First-principles data

| crystal | space group | system | method | remark | result |
|---|---|---|---|---|---|
| B2 IrAl | - | under uniaxial strain of +3% in the [110] direction, other dimensions fixed | MS1 | doubtful | N(E) within ~0.2 eV of EF 0.361 states/eV per atom; ⟨vF⟩ 3.746 10⁵ m/s |
| CoCuAl | I4mm | -1.5% uniaxial strain along [100] | OFR2 | - | N(E) within ~0.2 eV of EF 0.476 states/eV per atom; ⟨vF⟩ 3.971 10⁵ m/s |
| Ir8Ag | I4/mmm | - | HSE06 | - | N(E) within ~0.2 eV of EF 0.662 states/eV per atom |
| PdAg2CuIn2 | P3m1 | - | PBEsol | - | N(E) within ~0.2 eV of EF 0.260 states/eV per atom |
| TbYIn2Al4 | P4/mmm | - | LDA+U | - | N(E) within ~0.2 eV of EF 0.410 states/eV per atom; spin polarization around the Fermi energy -4.47 %; highest spin magnetic moment among all atomic sites 5.968 Bohr magnetons |
| Nb3Ru4In | R-3m | - | HSE06 | - | N(E) within ~0.2 eV of EF 0.664 states/eV per atom; Hill shear modulus 69.69 GPa; Young's modulus E in the Hill approximation 190.9 GPa; elastic stiffness coefficient c11 367.0 GPa; elastic stiffness coefficient c12 194.3 GPa; elastic stiffness coefficient c13 173.5 GPa |
| CoNiCu4Al4 | Cm | - | LDA | - | N(E) within ~0.2 eV of EF 0.532 states/eV per atom |
| TaSn2S6 | R-3 | - | r2SCAN+D3(BJ) | - | N(E) within ~0.2 eV of EF 0.222 states/eV per atom |
| Zr3Ir2RhIn3 | P-62m | on the lattice of Zr3Ir2RhAl3 | optB88-vdW | - | N(E) within ~0.2 eV of EF 0.523 states/eV per atom |
| Sc5CN4 | I4/m | - | PBEsol | - | N(E) within ~0.2 eV of EF 0.306 states/eV per atom |
| FeCo3N | Pm-3m | +1.2% uniaxial strain along [110] | SCAN | - | N(E) within ~0.2 eV of EF 0.589 states/eV per atom; spin polarization around the Fermi energy -73.53 %; highest spin magnetic moment among all atomic sites 3.225 Bohr magnetons |
| Zr4Hg | C2/m | - | LDA | - | N(E) within ~0.2 eV of EF 1.071 states/eV per atom |
| HfWCSi | R3m | - | r2SCAN | - | N(E) within ~0.2 eV of EF 0.249 states/eV per atom; ⟨vF⟩ 3.683 10⁵ m/s |
| NbWPtCu | Pmm2 | pressure: 8 GPa | SCAN+rVV10 | - | N(E) within ~0.2 eV of EF 0.615 states/eV per atom; ⟨vF⟩ 4.182 10⁵ m/s |
| Ti2CoPtSi2 | R3m | constrained to the Ti2CoNiSi2 lattice | LAK | - | N(E) within ~0.2 eV of EF 0.462 states/eV per atom |
| Nb2Ti2BiSb | I4mm | constrained to the Zr2Ti2BiSb lattice | HSE06 | - | N(E) within ~0.2 eV of EF 0.613 states/eV per atom; elastic stiffness coefficient c11 123.4 GPa; elastic stiffness coefficient c12 66.32 GPa; elastic stiffness coefficient c13 107.6 GPa; elastic stiffness coefficient c33 68.41 GPa; elastic stiffness coefficient c44 -479.6 GPa |
| Y2MnIr4As3 | P-4m2 | - | HSE06 | not the ground state | N(E) within ~0.2 eV of EF 0.329 states/eV per atom; spin polarization around the Fermi energy -27.11 %; highest spin magnetic moment among all atomic sites 3.758 Bohr magnetons |
| Ti2PtSe6 | C2/m | at 6 GPa | HSE06+D3(BJ) | - | N(E) within ~0.2 eV of EF 0.066 states/eV per atom |
| CrPd3 | I4/mmm | - | WC | - | N(E) within ~0.2 eV of EF 1.322 states/eV per atom; spin polarization around the Fermi energy 53.78 %; highest spin magnetic moment among all atomic sites 2.704 Bohr magnetons |
| Nb4HgAlC2 | P-6m2 | - | TPSS | - | N(E) within ~0.2 eV of EF 0.396 states/eV per atom |
| BaIrGa2 | R-3m | - | r2SCAN | - | N(E) within ~0.2 eV of EF 0.644 states/eV per atom; ⟨vF⟩ 5.275 10⁵ m/s; total-energy difference E − E_Cmcm 12.85 meV atom⁻¹ |
| CaCu6As2 | P4/mmm | +1.12% shear, axes [110] and [001] | PBEsol | - | N(E) within ~0.2 eV of EF 0.314 states/eV per atom; E(ε) − E(0) 0.211 meV atom⁻¹; shear stress τ 0.389 GPa |
| CeBiO2Te | P21/m | - | PBEsol | - | N(E) within ~0.2 eV of EF 1.529 states/eV per atom; spin polarization around the Fermi energy 82.35 %; highest spin magnetic moment among all atomic sites 0.723 Bohr magnetons |
| Nb3In | Pm-3n | - | PBEsol | - | N(E) within ~0.2 eV of EF 1.557 states/eV per atom |
| BaCuGa3 | I4mm | +2.4% biaxial strain in (001), no Poisson relaxation | TASK | - | N(E) within ~0.2 eV of EF 0.372 states/eV per atom |
| NbPtIn | P-62m | constrained to the ZrPtIn lattice | LDA | - | N(E) within ~0.2 eV of EF 1.291 states/eV per atom |
| Eu3ScPt4 | P4/mmm | - | HSE06 | - | N(E) within ~0.2 eV of EF 0.350 states/eV per atom; spin polarization around the Fermi energy 25.95 %; highest spin magnetic moment among all atomic sites 6.956 Bohr magnetons |
| V7Ru | Im-3m | - | HISS | - | N(E) within ~0.2 eV of EF 1.054 states/eV per atom |
| Ti4O5 | I4/m | +1% biaxial strain parallel to (100) | r2SCAN | - | N(E) within ~0.2 eV of EF 0.452 states/eV per atom; E(ε) − E(0) 2.744 meV atom⁻¹; mean biaxial stress (tension positive) 4.224 GPa |
| Fe3Ir2Ni5 | P3m1 | constrained to the Fe3Co2Ni5 lattice | PBEsol | - | N(E) within ~0.2 eV of EF 1.306 states/eV per atom; spin polarization around the Fermi energy -9.36 %; highest spin magnetic moment among all atomic sites 2.238 Bohr magnetons |
| Sr2Zn4GeSi3 | P-4m2 | +1% biaxial strain parallel to (001) | PBEsol | - | N(E) within ~0.2 eV of EF 0.207 states/eV per atom; E(ε) − E(0) 1.645 meV atom⁻¹; mean biaxial stress (tension positive) 1.348 GPa |
| Hf5Sb | Cmmm | pressure: 0.5 GPa | PBEsol | - | N(E) within ~0.2 eV of EF 0.975 states/eV per atom |